First-principles data

Calculations on Pb2FeNbO6 in Pmm2 (spins ferromagnetic) with PBEsol+U yield a net magnetic moment μ of 0.5 μB per atom.
With r2SCAN, we obtain for TaGeC$_2$ in #156 (P3m1-type order, 38% pairs of dissimilar atoms) an E$_{form}$ of 0.2 eV per atom.